Simulation summary

We ran hybrid DFT (HSE06) on As1 P1 Sr1 Zn1 (Imm2) and found that its net magnetic moment is 0.00 μB/atom. We ran DFT (r2SCAN) on ReO3 (P6/mmm) (remark: the magnetic order is undecided) and found that its net magnetic moment is 0.11 μB/atom. We ran r2SCAN+rVV10 on Cu3SbSe4 (I-42m) and found that its net magnetic moment is 0.00 μB/atom. We ran DFT (r2SCAN) on C4 Ca1 Mg3 O12 (R32) and found that its net magnetic moment is 0.00 μB/atom.